Q: What does HSE06 hybrid DFT give for C_O in the TiN(001)/a-Ta₂O₅/TiN(001) stack with 5.2 excess O per nm² (outermost electrode layer at interface 1, site coordinated by 1 Ta + 1 Ti, 8.6×10¹³ cm⁻²) (remark: one site in one model; the defect moves or rebonds away from this site)?
A: The charge state of the C atom by Bader charge partitioning is -0.89 e.

Q: What does r2SCAN meta-GGA give for C on O's site in α-Al2O3 (R-3c)?
A: The Bader charge of the C atom in charge state +4 is 1.11 e, the Bader charge of the C atom in charge state 0 is -1.74 e, the Bader charge of the C atom in charge state -1 is -2.38 e and the Bader charge of the C atom in charge state -2 is -3.04 e.

Q: What does r2SCAN+rVV10 give for Cᵢ in rhombohedral Sb₂Te₃?
A: The Bader charge of the C atom in charge state -2 is -1.34 e.

Task: estimate the r2SCAN+rVV10 result for a neutral C atom on N's site in H-covered GaN(0001) (H on three top atoms in four, 1.05 nm² cell) (remark: the polar slab has an unscreened field).
Answer: Bader charge of the C atom (in the second atomic layer) -1.40 e, Bader charge of the C atom (in the fourth atomic layer) -1.53 e and Bader charge of the C atom (in the sixth atomic layer) -1.50 e

Task: estimate the r2SCAN+rVV10 result for Cᵢ in In₄AsP₃ (P4̄3m) (alloy with an ordered atomic arrangement).
Answer: Bader charge of the C atom in charge state +2 -1.50 e, Bader charge of the C atom in charge state +1 -1.59 e and Bader charge of the C atom in charge state 0 -1.57 e

Q: What does r2SCAN meta-GGA give for C_{Si} in β-Si₃N₄?
A: The Bader charge of the C atom in charge state 0 is 1.18 e, the Bader charge of the C atom in charge state -1 is 1.07 e and the Bader charge of the C atom in charge state -2 is 0.42 e.

Q: What does r2SCAN+rVV10 give for Cᵢ in zincblende ZnTe (remark: this charge state isn't settled)?
A: The Bader charge of the C atom in charge state 0 is -0.99 e.